Crystal & Case & Theory & Remark & Total electron-impact ionization cross section at 8 eV [Å²] & Total electron-impact ionization cross section at 10 eV [Å²] & Total electron-impact ionization cross section at 12 eV [Å²] & Total electron-impact ionization cross section at 15 eV [Å²] & Total electron-impact ionization cross section at 20 eV [Å²] & Total electron-impact ionization cross section at 30 eV [Å²] \\
\hline
gaseous La(NMe2)3 & name: tris(dimethylamido)lanthanum & binary-encounter-Bethe (BEB) theory on Hartree-Fock orbitals with an ωB97M-V threshold & not checked against measurements & 0.196 & 1.16 & 2.54 & 5.18 & 11.2 & 20.0 \\
gaseous InMe(iBu) & name: isobutyl(methyl)indium & binary-encounter-Bethe (BEB) theory on G0W0 levels//ωB97X-D3(BJ) & not checked against measurements & 0.282 & 0.886 & 1.62 & 3.89 & 8.39 & 14.7 \\
gaseous Al(iPr)2 & name: diisopropylaluminium & binary-encounter-Bethe (BEB) theory on G0W0 levels//ωB97X-D3(BJ) & not checked against measurements & 0.209 & 0.842 & 1.66 & 4.24 & 9.47 & 16.5 \\
gaseous PbMe & name: methyllead & binary-encounter-Bethe (BEB) theory on G0W0 levels//ωB97X-D3(BJ) & not checked against measurements; too low, as an outer core shell is left out & 0.578 & 1.51 & 2.46 & 3.68 & 5.69 & 7.85 \\